Computed values

With r2SCAN, we obtain for a Ga atom (bonded to 4 O; 3.43 Å from the defect) at an O vacancy holding two H (charge 0; as two H on metals; the missing O was bonded to 1 Ga and 2 Zn; nearest metals Ga at 1.9 Å, Zn at 1.9 Å, Zn at 2.1 Å, Zn at 3.1 Å and Ga at 3.3 Å) in non-crystalline In–Ga–Zn oxide with [In]:[Ga]:[Zn] = 1:1:2 (remark: not checked against measurements; a learned potential made the glass; with the core hole its sign may differ) an initial-state contribution to the Ga 1s binding energy shift from the average over Ga atoms in the defect-free film of 0.02 eV and an initial-state Ga 1s core-level binding energy shift relative to the same atom in the defect-free structure of -0.07 eV. With r2SCAN, we obtain for a Ga atom (with a share of the trapped electrons; neighbours O at 1.84, 1.93 and 2.01 Å; nearest metal Zn at 2.39 Å; 1.67 Å from the defect) at an O vacancy with one H 3.5 Å away (charge -1; as H on metal; the missing O was bonded to 1 Ga and 3 Zn; the metals nearest to the vacant site are Zn at 1.5 Å, Ga at 1.7 Å, Zn at 2.0 Å, In at 3.3 Å and Ga at 3.5 Å) in amorphous In-Ga-Zn oxide (In:Ga:Zn = 3:2:1) (remark: not checked against measurements; a learned potential made the glass; metals trap two of the electrons, and in HSE06 such forms are almost never as stable as charge +1; without the cell's charged background, about 0.2 eV higher per unit of positive charge; with the core hole its sign may differ) an initial-state contribution to the Ga 1s binding energy shift from the average over Ga atoms in the defect-free film of 0.12 eV and an initial-state Ga 1s core-level binding energy shift relative to the same atom in the defect-free structure of 0.14 eV. With r2SCAN, we obtain for a Ga atom (bonded to 4 O; 3.17 Å from the defect) at interstitial H (charge -1; as a hydroxyl; nearest metals Zn at 2.4 Å, Ga at 2.4 Å, Zn at 2.4 Å, Zn at 2.6 Å and Ga at 3.2 Å) in amorphous oxide of Ga and Zn in the atomic ratio 1:1 (remark: not checked against measurements; a learned potential made the glass; metals trap two of the electrons; includes a lasting rearrangement of the glass; without the cell's charged background, about 0.2 eV higher per unit of positive charge; with the core hole its sign may differ) an initial-state contribution to the Ga 1s binding energy shift from the average over Ga atoms in the defect-free film of 0.13 eV and an initial-state Ga 1s core-level binding energy shift relative to the same atom in the defect-free structure of -0.04 eV. With r2SCAN, we obtain for a Ga atom (bonded to 4 O; 3.46 Å from the defect) at an O vacancy (charge 0; the missing O was bonded to 4 Ga; nearest metals Ga at 1.2 Å, Ga at 1.7 Å, Ga at 2.2 Å, Ga at 2.5 Å and Ga at 3.5 Å) in amorphous Ga2O3 (remark: not checked against measurements; a learned potential made the glass; with the core hole its sign may differ) an initial-state contribution to the Ga 1s binding energy shift from the average over Ga atoms in the defect-free film of 0.03 eV and an initial-state Ga 1s core-level binding energy shift relative to the same atom in the defect-free structure of -0.12 eV. Calculations on a Ga atom (bonded to 4 O; 2.97 Å from the defect) at interstitial H (charge +1; as a hydroxyl; nearest metals Ga at 2.4 Å, Ga at 2.4 Å, Ga at 2.8 Å, Zn at 2.9 Å and Ga at 3.0 Å) in non-crystalline In–Ga–Zn oxide with [In]:[Ga]:[Zn] = 1:4:1 with r2SCAN (remark: not checked against measurements; a learned potential made the glass; without the cell's charged background, about 0.2 eV higher per unit of positive charge; with the core hole its sign may differ) yield an initial-state contribution to the Ga 1s binding energy shift from the average over Ga atoms in the defect-free film of 0.21 eV and an initial-state Ga 1s core-level binding energy shift relative to the same atom in the defect-free structure of -0.01 eV. With r2SCAN, we obtain for a Ga atom (bonded to 4 O; 3.85 Å from the defect) at an O vacancy holding one H (charge +1; as H on metal; the missing O was bonded to 3 In and 1 Ga; nearest metals Ga at 1.9 Å, In at 2.1 Å, In at 2.3 Å, In at 2.7 Å and In at 3.6 Å) in amorphous oxide of In and Ga in the atomic ratio 1:2 (remark: not checked against measurements; a learned potential made the glass; without the cell's charged background, about 0.2 eV higher per unit of positive charge; with the core hole its sign may differ) an initial-state contribution to the Ga 1s binding energy shift from the average over Ga atoms in the defect-free film of 0.02 eV and an initial-state Ga 1s core-level binding energy shift relative to the same atom in the defect-free structure of 0.11 eV. With r2SCAN, we obtain for a Ga atom (bonded to 4 O; 3.44 Å from the defect) at an O vacancy holding one H (charge +1; as H on metal; the missing O was bonded to 2 In and 1 Zn; nearest metals In at 2.1 Å, Zn at 2.5 Å, Zn at 2.6 Å, In at 2.7 Å and Zn at 3.2 Å) in non-crystalline In–Ga–Zn oxide with [In]:[Ga]:[Zn] = 2:1:2 (remark: not checked against measurements; a learned potential made the glass; without the cell's charged background, about 0.2 eV higher per unit of positive charge; with the core hole its sign may differ) an initial-state contribution to the Ga 1s binding energy shift from the average over Ga atoms in the defect-free film of 0.04 eV and an initial-state Ga 1s core-level binding energy shift relative to the same atom in the defect-free structure of -0.05 eV. Calculations on a Ga atom (bonded to 5 O; 2.48 Å from the defect) at an O vacancy holding one H (charge -1; as H on metal; the missing O was bonded to 4 Ga; nearest metals Ga at 1.4 Å, Ga at 1.8 Å, Ga at 2.3 Å, Ga at 2.5 Å and Ga at 3.3 Å) in amorphous oxide of In and Ga in the atomic ratio 1:5 with r2SCAN (remark: not checked against measurements; a learned potential made the glass; it may ionize in a larger cell; metals trap two of the electrons, and in HSE06 such forms are almost never as stable as charge +1; without the cell's charged background, about 0.2 eV higher per unit of positive charge; with the core hole its sign may differ) yield an initial-state contribution to the Ga 1s binding energy shift from the average over Ga atoms in the defect-free film of -0.17 eV and an initial-state Ga 1s core-level binding energy shift relative to the same atom in the defect-free structure of -0.22 eV. With r2SCAN, we obtain for a Ga atom (with a share of the trapped electrons; neighbours O at 1.89, 1.92 and 1.95 Å; nearest metal Ga at 2.46 Å; 4.03 Å from the defect) at interstitial H (charge -1; as a hydroxyl; nearest metals In at 2.7 Å, In at 2.9 Å, Ga at 3.1 Å, Ga at 3.2 Å and In at 3.2 Å) in non-crystalline In–Ga–Zn oxide with [In]:[Ga]:[Zn] = 1:2:1 (remark: not checked against measurements; a learned potential made the glass; metals trap two of the electrons, and in HSE06 such forms are almost never as stable as charge +1; includes a lasting rearrangement of the glass; without the cell's charged background, about 0.2 eV higher per unit of positive charge; with the core hole its sign may differ) an initial-state contribution to the Ga 1s binding energy shift from the average over Ga atoms in the defect-free film of 0.19 eV and an initial-state Ga 1s core-level binding energy shift relative to the same atom in the defect-free structure of 0.14 eV. With r2SCAN, we obtain for a Ga atom (bonded to 4 O; 2.96 Å from the defect) at interstitial H (charge -1; as a hydroxyl; nearest metals Ga at 2.4 Å, Zn at 2.7 Å, Ga at 2.8 Å, Ga at 3.0 Å and Ga at 3.0 Å) in amorphous oxide of Ga and Zn in the atomic ratio 2:1 (remark: not checked against measurements; a learned potential made the glass; metals trap two of the electrons; without the cell's charged background, about 0.2 eV higher per unit of positive charge; with the core hole its sign may differ) an initial-state contribution to the Ga 1s binding energy shift from the average over Ga atoms in the defect-free film of -0.24 eV and an initial-state Ga 1s core-level binding energy shift relative to the same atom in the defect-free structure of -0.08 eV. Calculations on a Ga atom (with a share of the trapped electrons; neighbours O at 1.84, 1.91 and 1.95 Å; nearest metal Ga at 2.39 Å; 2.47 Å from the defect) at interstitial H (charge -1; as a hydroxyl; nearest metals Ga at 2.3 Å, Ga at 2.5 Å, Ga at 2.6 Å, Zn at 2.7 Å and Ga at 2.9 Å) in amorphous oxide of Ga and Zn in the atomic ratio 5:1 with r2SCAN (remark: not checked against measurements; a learned potential made the glass; metals trap two of the electrons; without the cell's charged background, about 0.2 eV higher per unit of positive charge; with the core hole its sign may differ) yield an initial-state contribution to the Ga 1s binding energy shift from the average over Ga atoms in the defect-free film of -0.06 eV and an initial-state Ga 1s core-level binding energy shift relative to the same atom in the defect-free structure of -0.14 eV. With r2SCAN, we obtain for a Ga atom (bonded to 4 O; 2.91 Å from the defect) at an O vacancy (charge 0; the missing O was bonded to 2 In and 1 Ga; nearest metals Ga at 1.5 Å, In at 2.4 Å, In at 2.5 Å, Zn at 2.9 Å and Ga at 2.9 Å) in amorphous In-Ga-Zn oxide (In:Ga:Zn = 2:3:1) (remark: not checked against measurements; a learned potential made the glass; with the core hole its sign may differ) an initial-state contribution to the Ga 1s binding energy shift from the average over Ga atoms in the defect-free film of 0.14 eV and an initial-state Ga 1s core-level binding energy shift relative to the same atom in the defect-free structure of 0.02 eV. Calculations on a Ga atom (bonded to 4 O; 2.71 Å from the defect) at interstitial H (charge -1; as H on metal; nearest metals Zn at 1.7 Å, Zn at 1.7 Å, Zn at 2.6 Å, Ga at 2.7 Å and Zn at 2.7 Å) in amorphous oxide of Ga and Zn in the atomic ratio 1:2 with r2SCAN (remark: not checked against measurements; a learned potential made the glass; usually not the lowest form at this charge; without the cell's charged background, about 0.2 eV higher per unit of positive charge; with the core hole its sign may differ) yield an initial-state contribution to the Ga 1s binding energy shift from the average over Ga atoms in the defect-free film of 0.03 eV and an initial-state Ga 1s core-level binding energy shift relative to the same atom in the defect-free structure of -0.09 eV. Calculations on a Ga atom (bonded to 4 O; 2.77 Å from the defect) at interstitial H (charge +1; as a hydroxyl; nearest metals Zn at 2.3 Å, Zn at 2.5 Å, Zn at 2.5 Å, Zn at 2.6 Å and Ga at 2.8 Å) in non-crystalline In–Ga–Zn oxide with [In]:[Ga]:[Zn] = 2:1:3 with r2SCAN (remark: not checked against measurements; a learned potential made the glass; without the cell's charged background, about 0.2 eV higher per unit of positive charge; with the core hole its sign may differ) yield an initial-state contribution to the Ga 1s binding energy shift from the average over Ga atoms in the defect-free film of -0.04 eV and an initial-state Ga 1s core-level binding energy shift relative to the same atom in the defect-free structure of 0.12 eV. Calculations on a Ga atom (bonded to 4 O; 3.41 Å from the defect) at interstitial H (charge +1; as a hydroxyl; nearest metals Zn at 2.6 Å, In at 2.6 Å, In at 2.7 Å, Zn at 2.9 Å and Ga at 3.2 Å) in InGaZnO<sub>4</sub> (amorphous, quench rate = 270 K/ps) with r2SCAN (remark: not checked against measurements; a learned potential made the glass; includes a lasting rearrangement of the glass; without the cell's charged background, about 0.2 eV higher per unit of positive charge; with the core hole its sign may differ) yield an initial-state contribution to the Ga 1s binding energy shift from the average over Ga atoms in the defect-free film of 0.17 eV and an initial-state Ga 1s core-level binding energy shift relative to the same atom in the defect-free structure of 0.08 eV.